{"compound": "gas-phase dissociation Mn(OH)(Me-amd)⁺ → Mn(OH) + Me-amd⁺ (rearranged)", "system": "Me-amd: N,N'-dimethylacetamidinato", "method": "ωB97M-V//ωB97X-D3(BJ)", "remark": "not checked against measurements", "energy change on dissociation at 0 K [eV]": 4.81}
{"compound": "cation-anion co-doped bulk AlN in the graphite-like hexagonal phase (sheets held planar, Hf replacing 2.08% of cations and C replacing 2.08% of anions)", "system": "stress-free, Al47HfCN47 SQS supercell, one configuration", "method": "DFT-r2SCAN", "remark": "not checked against measurements", "energy referenced to the wurtzite polymorph [meV per formula unit]": 218.3}
{"compound": "AlN(10-10) surface with each top-layer Al capped by one OH and each top-layer N by one H", "system": "band of the symmetric C-H stretch of CH3 bonded to N (5 modes per cell) at the reacting site after the step O-H* + Hf(NMe2)4 → O-Hf(NMe2)3* + HNMe2, 0.9 nm² supercell", "method": "r2SCAN+rVV10", "remark": "noisy force constants; the product may have lower forms", "ν̃_harm of the band's lowest-wavenumber component [cm-1]": 2888, "harmonic wave number of the uppermost mode in the band [cm-1]": 2925, "harmonic wavenumber for polarization perpendicular to the surface [cm-1]": 2920, "ν̃_harm for in-plane polarised light [cm-1]": 2904}
{"compound": "reaction Sc(N(CH3)2)3* → Sc(N(CH3)2)2* + N(CH3)2* on Sc/Si-terminated ScSi(010) (axes c < a < b)", "method": "optB88-vdW//rev-vdW-DF2", "remark": "this method puts whole depositions too far uphill", "ΔE_rxn (species adsorbed separately) [eV]": 0.81}
{"compound": "Si(111) with one Cl bonded to every outermost Si atom", "system": "etch step (*Si)3SiCl + F(g) → Si-F-Si, with the radical bridging the two atoms whose bond has parted (F• breaking the Si-Si back bond), surface unit cell of 1.15 nm²", "method": "r2SCAN+rVV10", "remark": "its electronic state is in doubt", "reaction ZPE change, ΔZPE_rxn (product minus separated reactants) [eV]": 0.06}
{"compound": "an O dangling bond (backed by one Si) with added H near the interface of SiO2 on Si(111) (model 2)", "system": "0.7 Å into the amorphous SiO2 from interface 2", "method": "DFT-HSE06", "remark": "one site in one model; shallow levels aren't counted; a lower structure may be missing", "equilibrium charge state for any Fermi level position in the Si gap [e]": 0.00}
{"compound": "bare Rh(111)", "system": "Cl atom (bonded to W, and to Rh of the surface) of intact adsorbed WOCl4, coverage 1.01 per nm²", "method": "r2SCAN ΔSCF on r2SCAN+rVV10 geometries", "remark": "not checked against measurements; partly dissociated, with a bond stretched by over 18%; at best metastable, as a reacted form is lower", "Cl 2p3/2 binding energy shift relative to Cl bonded to W in gas-phase WOCl4 (work function of the adsorbate-free surface added) [eV]": -1.97, "Cl 2p3/2 BE shift, initial-state part (adsorbate-free surface WF added, reference: Cl bonded to W in gas-phase WOCl4) [eV]": 0.61, "electronic relaxation part of the work-function-corrected chlorine 2p3/2 XPS shift vs. Cl attached to W in WOCl4 vapour (Φ of the adsorbate-free surface added) [eV]": -2.58}
{"compound": "clean α-Al2O3(1-102) surface", "system": "ordered monolayer of the alcohol C10H5F17O (R-OH → RO* + H*, R = 1H,1H,2H,2H-perfluorodecyl, H* on a surface anion), 2.05 molecules/nm², 1 per cell", "method": "rev-vdW-DF2", "remark": "not checked against measurements", "SAM formation energy per molecule vs the unfunctionalized surface and gas-phase precursor (negative if exothermic) [eV]": -2.66, "monolayer formation energy per unit area from the uncoated surface and the gas (negative if favourable) [eV/nm²]": -5.5}
{"compound": "amorphous-phase TiSi2O6", "system": "one N2 molecule", "method": "transition-state theory on rev-vdW-DF2 on r2SCAN+rVV10 geometries", "remark": "not checked against measurements; a learned potential made the glass; uncertain by an order of magnitude or more; a real film may be far more permeable", "median log10 gas permeability over 5 cells (mol·m⁻¹·s⁻¹·Pa⁻¹, dilute limit, 25 °C)": -36.5, "median log10 gas permeability over 5 cells (mol·m⁻¹·s⁻¹·Pa⁻¹, dilute limit, 200 °C)": -28.6, "median log10 gas permeability over 5 cells (mol·m⁻¹·s⁻¹·Pa⁻¹, dilute limit, 400 °C)": -24.6, "median log10 gas permeability over 5 cells (mol·m⁻¹·s⁻¹·Pa⁻¹, dilute limit, 900 °C)": -20.4}
{"compound": "CuAu-ordered GaAlAs2", "system": "K_Al, chemically ordered alloy", "method": "DFT-HSE06", "dNN(K–As) at q = 0 [angstrom]": 2.82, "off-centre displacement of the K atom at charge 0 [angstrom]": 1.02, "dNN(K–As) at q = -1 [angstrom]": 2.89, "off-centre displacement of the K atom at charge -1 [angstrom]": 0.92, "dNN(K–As) at q = -2 [angstrom]": 2.89, "off-centre displacement of the K atom at charge -2 [angstrom]": 0.87}
{"compound": "yttrium-doped c-SrTiO3 (Pm-3m) (Y on 12.5% of Sr sites, 2.1×10²¹ Y atoms per cm³)", "system": "neutral dopants on a regular lattice, r2SCAN cell of the dopant-free crystal, SOC off", "method": "TASK on r2SCAN geometries", "remark": "not checked against measurements; forms that distort the whole host were lower", "dopant-induced VB edge shift (host-core reference) [eV]": -0.109, "Bloch character retained by the valence band edge [%]": 98, "Y character of the VBM [%]": 0.2, "CBM shift upon doping, with host-core alignment [eV]": 0.125, "unfolded weight at the conduction band edge Ec [%]": 99, "Y contribution to the conduction band minimum [%]": 0.9}
{"compound": "molybdenum disilicide", "space_group": "I4/mmm", "system": "Mo_i", "method": "RPBE + transition-state theory with r2SCAN vibrations", "remark": "the same calculation in r2SCAN missed its lab check on diffusion in compounds; its lowest form is Mo on Si's site plus Si interstitial; a lower path may exist", "lg D of the migrating defect in the [001] direction (c axis), D in cm² s⁻¹, 300 °C": -20.8}